{"compound": "LuPb2", "space_group": "I4/mmm", "system": "(101) slab, 7.3 Å thin film", "method": "r2SCAN meta-GGA", "average nearest-neighbour interatomic distance [Å]": 3.170, "slab thickness between the outermost nuclei [Å]": 5.487, "minimum distance between any two atoms [Å]": 3.139}
{"compound": "Ca11LaAg8Ga4", "space_group": "I4/mmm", "method": "TM", "density of states within about 0.4 eV of the Fermi energy [states/eV per atom]": 0.669}
{"compound": "Hf2ZrTaFe8", "space_group": "P3m1", "system": "neutral Fe_Hf defect (next to 12 Fe, 3 Hf and 1 Zr), 36-atom supercell, elemental reference states", "method": "DFT (PBEsol)", "E_f [eV]": 1.2}
{"compound": "Sc2PdAg", "space_group": "P4/mmm", "system": "neutral Sc-on-Ag antisite, 32-atom cell", "method": "OFR2", "remark": "doubtful: the average over energy may be far from the value at the Fermi level itself, and can even change the other way", "density of states within about 0.4 eV of the Fermi energy [states/eV per atom]": 0.842}
{"compound": "Cr2TaNbC4", "space_group": "R-3m", "system": "(11-20) slab, 7.7 Å thin film", "method": "r2SCAN+rVV10", "E_vac − EF [eV]": 4.5}
{"compound": "InGa2N2As", "space_group": "P3m1", "system": "neutral As_In defect (site 1 of 2), calculated in a cell of 48 atoms", "method": "r2SCAN meta-GGA", "mean outward NN displacement Δr around the defect [Å]": -0.047, "largest displacement of a host atom [Å]": 0.139}
{"compound": "hexagonal tungsten silicide", "system": "Pd_Si defect, 1/18 substitution", "method": "PET-MAD-S 1.6 (machine-learned potential)", "substitution energy [eV]": 0.4}
{"compound": "GaGe2Sb", "space_group": "I-42d", "system": "neutral Sb_Ga defect, calculated in a cell of 32 atoms", "method": "DFT (PBEsol)", "density of states within about 0.4 eV of the Fermi energy [states/eV per atom]": 0.274}
{"compound": "TiMo2S6", "space_group": "Cm", "system": "sheet, 2 layers", "method": "r2SCAN+rVV10", "remark": "doubtful: the gap is so narrow that the bands may be crossed or inverted", "calculated minimum direct band gap [eV]": 0.218}
{"compound": "Sc5Al3N8", "space_group": "P-4", "system": "C_N defect (next to 2 Al and 2 Sc), 1/16 substitution", "method": "r2SCAN meta-GGA", "substitution energy [eV]": 4.2}
{"compound": "Nb2V3Ru3", "space_group": "Cmmm", "method": "MS-PBEl", "remark": "doubtful: it includes the strain energy of another functional's geometry", "ΔHf [eV per atom]": -0.3}
{"compound": "PdAu3Cu2Sn8", "space_group": "Pm", "method": "DFT (PBEsol)", "calculated band gap [eV]": 0.0}
{"compound": "stannite-type Zn2CuGaSe4", "method": "PET-OMAD-S (machine-learned potential)", "bulk modulus [GPa]": 65}
{"compound": "Ca3Zn8In3", "space_group": "C2/m", "method": "HSE06 hybrid DFT", "density of states within about 0.4 eV of the Fermi energy [states/eV per atom]": 0.311}
{"compound": "Rb2ZnAsH", "space_group": "P21/m", "method": "HSE06 hybrid DFT", "calculated band gap [eV]": 2.2}
{"compound": "Mg2Co2Si", "space_group": "P4/mbm", "method": "MACE-MPA-0 (machine-learned potential)", "ΔHf [eV per atom]": -0.2}
{"compound": "Sr4TaTi3O12", "space_group": "Im-3m", "method": "HSE06 hybrid DFT", "density of states within about 0.4 eV of the Fermi energy [states/eV per atom]": 0.151}
{"compound": "Ti6NbVCo8", "space_group": "I4/mmm", "method": "PBEsol+DMFT", "largest screened d-shell local moment in the paramagnetic phase [μB]": 0.827, "instantaneous d-shell moment (maximum over sites) [μB]": 2.078, "quasi-particle mass in units of the bare band mass": 1.763}
{"compound": "In2Ga4As5Sb", "space_group": "Pm", "system": "Si_Ga defect (site 1 of 4), 1/8 substitution", "method": "HSE06 hybrid DFT", "calculated energy of the lowest unoccupied state relative to the highest occupied state [eV]": 0.000}
{"compound": "Ir2CuO6", "space_group": "P4_2/mnm", "system": "(100) slab, 8.9 Å thin film", "method": "HISS", "density of states within about 0.2 eV of the Fermi energy [states/eV per atom]": 0.346}
{"compound": "Zr2NbAg", "space_group": "P4/mmm", "method": "DFT (PBEsol)", "frequency of the lowest Γ-point optical mode (negative values denote imaginary frequencies) [cm-1]": 117.5}
{"compound": "BaPtAuBiSb", "space_group": "P2_1/m", "method": "r2SCAN meta-GGA", "a-axis length [Å]": 4.962, "length of lattice vector b [Å]": 4.884, "c lattice constant [Å]": 10.92, "theoretical density [g/cm³]": 10.80, "average nearest-neighbour interatomic distance [Å]": 2.903, "lattice angle β of the conventional cell [deg]": 91.69}
{"compound": "TaWN", "space_group": "P4/nmm", "system": "Zr_Ta defect, 1/8 substitution", "method": "DFT (PBEsol)", "density of states within about 0.4 eV of the Fermi energy [states/eV per atom]": 0.275}
{"compound": "NaLuPd6O8", "space_group": "Pm-3", "system": "neutral Pd_i defect, 32-atom supercell, elemental reference states", "method": "MACE-MPA-0 (machine-learned potential)", "E_f [eV]": 3.9}